Computed values

| Compound | Space group | Functional | Remark | Epl of the lowest plasmon mode (best-conducting or average polarization) [eV] |
|---|---|---|---|---|
| TaS2 | P-6m2 | r²SCAN+rVV10, for the best-conducting or the mean polarisation | - | 0.85 |
| hexagonal Sc2RuAl3 | P63/mmc | r²SCAN+rVV10, for the best-conducting or the mean polarisation | above a zero of ε1 at 0.34 eV that is too damped to count | 16.63 |
| Sr2SnBi2 | Immm | r²SCAN+rVV10, for the best-conducting or the mean polarisation | above a zero of ε1 at 0.76 eV that is too damped to count | 10.97 |
| Ti2TlC | P63/mmc | r²SCAN, for the best-conducting or the mean polarisation | above a zero of ε1 at 0.60 eV that is too damped to count | 12.17 |
| MgPd2Si | Fm-3m | r²SCAN, for the best-conducting or the mean polarisation | above a zero of ε1 at 2.34 eV that is too damped to count | 17.23 |
| tetragonal Co2Si3 | P-4c2 | r²SCAN, for the best-conducting or the mean polarisation | above a zero of ε1 at 1.24 eV that is too damped to count | 21.03 |
| tetragonal protactinium diphosphide | P4/nmm | r²SCAN+rVV10, for the best-conducting or the mean polarisation | above a zero of ε1 at 1.10 eV that is too damped to count | 18.14 |
| tetragonal BaAu2Sn2 | P4/nmm | r²SCAN, for the best-conducting or the mean polarisation | - | 11.09 |
| BaZr4S8 | R-3m | r²SCAN, for the best-conducting or the mean polarisation | - | 1.33 |
| tetragonal Co9Ge4B2 | I-42m | r²SCAN, for the best-conducting or the mean polarisation | above a zero of ε1 at 0.96 eV that is too damped to count | 21.18 |
| trigonal Mg3Au2In | P-3m1 | r²SCAN, for the best-conducting or the mean polarisation | - | 11.70 |
| tetragonal Fe2Ni3 | I4/mmm | r²SCAN, for the best-conducting or the mean polarisation | - | 11.72 |